First-principles data

dissociation of adsorbed SiHCl₃ into SiHCl₂* and Cl* on Si-terminated WSi₂(112) (tetragonal phase) bearing 4.8 CH₃ per nm², 1.24 nm² cell
functional: RPBE//rev-vdW-DF2
remark: not checked against measurements; the surface itself rearranges; the layer rearranges into a higher form than its reference, and a lower one may exist
reaction energy at infinite separation of the adsorbed species: 1.73 eV

reaction Cu(vtms)* → Cu* + vtms* on Al/Cu-terminated η2-CuAl(001) (axes b < c < a), vtms: vinyltrimethylsilane, SiC5H12
functional: rev-vdW-DF2
remark: this method puts whole depositions too far uphill
reaction energy at infinite separation of the adsorbed species: -0.12 eV

PFO* → PF* + O* on Rh(100)
functional: r2SCAN+rVV10//rev-vdW-DF2
remark: not checked against measurements
reaction energy at infinite separation of the adsorbed species: -0.40 eV

reaction Al(Me-amd)(C2H5)* → Al(Me-amd)* + C2H5* on Al-terminated Ni2Al3(10-11), Me-amd: N,N'-dimethylacetamidinate
functional: r2SCAN+rVV10//rev-vdW-DF2
remark: this method puts whole depositions too far uphill
reaction energy at infinite separation of the adsorbed species: 0.15 eV

CNH₂(a) → CNH(a) + H(a) on RuAl(110)-Al/Ru
functional: rev-vdW-DF2
remark: not checked against measurements
reaction energy at infinite separation of the adsorbed species: 0.07 eV

the reaction MoCl5* + SiI3* → MoCl4* + SiClI3* on Si-terminated hexagonal MoSi2(10-11)
functional: optB88-vdW//rev-vdW-DF2
remark: this method puts whole depositions too far uphill; the surface itself rearranges; an adsorbate has partly split
reaction energy at infinite separation of the adsorbed species: 0.68 eV

SiF₃N(CH₃)₂(ads) → N(CH₃)₂(ads) + SiF₃(ads) on NiSi(010) (Ni–Si termination, axis order b < a < c)
functional: rev-vdW-DF2
remark: not checked against measurements
reaction energy at infinite separation of the adsorbed species: -0.72 eV

Ge(100)-(2×1) passivated with one H per dimer atom (two per dimer), etch step (*Ge)2(*GeH)GeH + H(g) → (*Ge)(*GeH)GeH2 + *Ge• (H• breaking the Ge-Ge back bond), 1.28 nm² cell
functional: RPBE//r2SCAN+rVV10
remark: not checked against measurements
ΔE_rxn (separated reactants → product): -0.96 eV

F-covered W(110) (0.9 F atoms per nm² on the terrace), etch step *WF5 + *F → WF6(g) (the W is an adatom, and takes F from the terrace), 1.13 nm² cell
functional: RPBE//r2SCAN+rVV10
remark: not checked against measurements; the initial surface has a lower form
energy change of reaction through to fully separated products: 1.48 eV
ΔE to the adsorbed final state, prior to desorption: 1.21 eV

H-covered Si(111) surface, apart from the reacting sites, reaction I* + H* → HI(g) (recombinative desorption) at two neighbouring top atoms (Si-I and Ge-H), 1.15 nm² cell
functional: HSE06-D3(BJ)//r2SCAN+rVV10
remark: not checked against measurements
net reaction energy to the desorbed, separated products: 3.18 eV

Langmuir–Hinshelwood step NH₃* + F* → NH₂* + HF* on the (321) surface of Mo precovered with 10.8 F per nm², 1.11 nm² cell
functional: rev-vdW-DF2
remark: not checked against measurements
reaction energy at infinite separation of the adsorbed species: 0.55 eV

step HCHO* → HCO* + H* on COD-precovered Ru(0001) (1.3 COD/nm²), 1.59 nm² cell, cod: 1,5-cyclooctadiene
functional: optB88-vdW//rev-vdW-DF2
remark: not checked against measurements
reaction energy at infinite separation of the adsorbed species: -0.29 eV

Co(CO)₃(NO)* → Co(CO)₃* + NO* on Co/Si-terminated CoSi₂(110)
functional: optB88-vdW//rev-vdW-DF2
remark: this method puts whole depositions too far uphill; a bond is so stretched that an adsorbate may be little more than its pieces; a ligand is bound by another atom than usual
reaction energy at infinite separation of the adsorbed species: -0.39 eV

the reaction Si3H8* → SiH3SiH2SiH2* + H* on Si-terminated TaSi2(10-12) precovered with 3.9 N(CH3)2 per nm², 1.53 nm² cell
functional: RPBE//rev-vdW-DF2
remark: not checked against measurements; an adsorbed state may be short-lived; it may split as it lands; the surface itself rearranges; the layer rearranges into a higher form than its reference, and a lower one may exist
reaction energy at infinite separation of the adsorbed species: 0.78 eV

CH₂CCH* dissociating to CH₂CC* + H* on Al/Cu-terminated θ-CuAl₂(101)
functional: RPBE//rev-vdW-DF2
remark: not checked against measurements
reaction energy at infinite separation of the adsorbed species: 0.60 eV

α-cristobalite SiO₂(101) surface with a single-silanol density of 4.9 nm⁻², reaction O-Ru(C5H5)* + O3 → O-Ru(C5H5O3)* (oxidant's insertion; following O-H* + RuCp2 → O-Ru(C5H5)* + CpH; the grafted Ru is bonded to one O and one OH of the surface), 1.63 nm² cell
functional: r2SCAN+rVV10
remark: not checked against measurements
reaction energy ΔE, separated reactants → product: -1.42 eV